{"compound": "PtCuAl4", "space_group": "R-3m", "system": "Ge substituting for Al (4-fold site), 1 in 16", "method": "r²SCAN+D3(BJ)", "substitution energy [eV]": 0.63}
{"compound": "Ge", "system": "(111) slab, 9.8 Å layer with hydrogen surface passivation", "method": "PBEsol", "E_vac − E_CBM [eV]": 4.00}